Computed values

| Compound | Symmetry | Case | Functional | Remark | Result | measured |
|---|---|---|---|---|---|---|
| AuPdLaCa | #216 | - | hybrid DFT (HSE06) | doubtful: it includes the strain energy of another functional's geometry | heat of formation -0.8 eV atom⁻¹ | - |
| ZnCaBa (010) surface | #12 | thickness t = 8.8 Å | DFT (r2SCAN) | - | nearest-neighbor distance averaged over all atoms 3.020 angstrom; extent of the slab's atomic coordinates along the surface normal 7.257 angstrom; smallest interatomic separation 2.459 angstrom | - |
| Li2CaHfF8 | I-4 | Cl substituting for F (next to 1 Hf and 1 Li), 1 in 32 | hybrid DFT (HSE06) | - | a 5.170 angstrom; c-axis lattice parameter 10.59 angstrom; avg. dopant–NN distance (2 neighbors) 2.388 angstrom; change in cell volume per atom 2.546 % | - |
| RuTa5 | #123 | - | r²SCAN+SOC | doubtful: it includes the strain energy of another functional's geometry | heat of formation -0.2 eV atom⁻¹ | - |
| AuRh2La5 | #69 | neutral rhodium vacancy (site 1 of 2), 32 atoms per supercell, pure elements as reference | r²SCAN+D3(BJ) | - | E_f 2.3 eV | - |
| D022 TaAl3 | I4/mmm | Be substituting for Al (site 1 of 2), 16.7% Be | MS2 | - | near-Fermi-level density of states (DOS, window half-width ≈ 0.4 eV) 0.273 states/eV per atom | - |
| MnFeNi2 | Pmmm | - | PET-OMat-S (machine-learned potential) | not the ground state; doubtful: it relaxed to a cell whose proportions differ from the given one's by over 8% | V/N 12 Å³/atom | - |
| LiNa3Cs2As2 | #6 | neutral cesium vacancy (site 2 of 2), supercell of 32 atoms | hybrid DFT (HSE06) | - | calculated max. energy gap near EF 0.660 eV; calculated electronic gap between occupied and empty levels 0.126 eV; largest single-site spin moment (m_max) 0.220 μ_B | - |
| TeSe2 | #166 | 2D slab, number of layers: 3 | HSE06+D3 | - | E_vac − E_CBM 5.2 eV | - |
| PtTe | #166 | sodium-on-platinum substitution, substituted fraction x = 1/14 | optB88-vdW | - | near-Fermi-level density of states (DOS, window half-width ≈ 0.4 eV) 0.498 states/eV per atom | - |
| AlGa2PAs2 (010) surface | #44 | thickness t = 17.8 Å | DFT (PBEsol) | - | ionisation energy 5.1 eV | - |
| cubic perovskite MoBaO3 | - | - | DFT (r2SCAN) | - | near-Fermi-level density of states (DOS, window half-width ≈ 0.4 eV) 0.406 states/eV per atom | - |
| Ca5Ge3O11 | #2 | bismuth-on-germanium substitution (site 3 of 3), substituted fraction x = 1/6 | DFT (r2SCAN) | - | total magnetization of the cell 1 μ_B; largest single-site spin moment (m_max) 0.343 μ_B | - |
| Ti2NbCr3N6 | #156 | neutral nitrogen vacancy (site 3 of 6), 48 atoms per supercell, pure elements as reference | PET-OMat-S (machine-learned potential) | - | E_f 1.7 eV | - |
| rutile GeO2 | #136 | lead-on-germanium substitution, dopant: Pb, 6.25% | DD-r²SCANH+SOC | - | calculated max. energy gap near EF 4.628 eV; calculated electronic gap between occupied and empty levels 4.628 eV | undoped GeO2 (rutile, P42/mnm): band gap 4.6 eV |
| Zr4N3 | #2 | hafnium-on-zirconium substitution (5-fold site), substituted fraction x = 1/16 | hybrid DFT (HSE06) | - | near-Fermi-level density of states (DOS, window half-width ≈ 0.4 eV) 0.312 states/eV per atom | - |